DFT results

[r2SCAN] Ca2MgS3 in P-3m1: electron band mass = 0.45 m₀
[r2SCAN+D3(BJ)] Cd3Te2Cl2 in I213: electron band mass = 0.20 m₀
[PBEsol] ordered MgS0.8Te0.2 in I-4: electron band mass = 0.23 m₀
[MS1] ordered Sc0.4In0.2Al0.4N in I4mm: electron band mass = 0.36 m₀
[rVV10+SOC] MgTlBiCl6 in P312 (remark: doubtful: it relaxed to a cell whose proportions differ from the given one's by over 8%): electron band mass = 1.43 m₀
[PBEsol] SnGe3RuP4 in P1: electron band mass = 0.20 m₀
[rVV10] Cu2C4N2H4IBr in P1 (remark: doubtful: two programs disagree under rVV10): electron band mass = 2.10 m₀
[r2SCAN] Fr2MoCuI6 in Fm-3m (remark: not the ground state): electron band mass = 0.29 m₀
[PBEsol] BaTiN2 in I-42d: electron band mass = 1.44 m₀
[r2SCAN+D3(BJ)] Sr2ScO3H in I4mm: electron band mass = 1.95 m₀
[OFR2] Zr4PdPt3Ge4 in P-43m: electron band mass = 0.96 m₀
[PBEsol] AlGaTe5 in I-4: electron band mass = 0.20 m₀
[r2SCAN] Na2LaBiTe4 in P2/m: electron band mass = 0.26 m₀
[r2SCAN] ordered In0.75Al0.25As0.75Sb0.25 in Pmm2 (remark: doubtful: the gap is so narrow that the bands may be inverted): electron band mass = 0.03 m₀
[LDA] ZnSiN2 (zinc silicon nitride) in R-3m: electron band mass = 0.43 m₀
[r2SCAN] CaPtBr6 in R-3: electron band mass = 2.12 m₀
[r2SCAN] BaAl2PbO6 in R-3: electron band mass = 0.50 m₀
[r2SCAN] AgInSnTe4 in I-4: electron band mass = 0.12 m₀
[r2SCAN] SrMgNI in P-6m2: electron band mass = 0.23 m₀
[r2SCAN+D3(BJ)] Rb2NaLi3H6 in C2: electron band mass = 0.53 m₀
[N12] InSeO3F in P21/m: electron band mass = 0.58 m₀
[r2SCAN] MgBeHg2Te4 in I-42m: electron band mass = 0.10 m₀
[HISS] CuNb3O8 in C2/c: electron band mass = 1.26 m₀
[LDA] Li3TlI4 in Cmmm: electron band mass = 0.30 m₀
[SCAN] ordered Cs0.5K0.5CaSb in P4mm: electron band mass = 0.63 m₀
[LDA] LuAsS2 in Cm: electron band mass = 0.40 m₀
[SCAN+rVV10] Cd3MgS3Te in P3m1: electron band mass = 0.14 m₀
[HISS+SOC] ordered In0.5Ga2.5BAs4 in R3m: electron band mass = 0.15 m₀
[r2SCAN] Pb3Nb2O8 in R-3m: electron band mass = 1.69 m₀
[LDA] ordered MgBe2S1.5Se1.5 in P3m1 (remark: doubtful): electron band mass = 0.25 m₀
[r2SCAN+D3(BJ)-ATM] Ba2Sr2AsSbCl2 in P2/m: electron band mass = 0.43 m₀
[vdW-DF3-opt1] Rb2YGaBr6 in R-3 (remark: doubtful): electron band mass = 0.85 m₀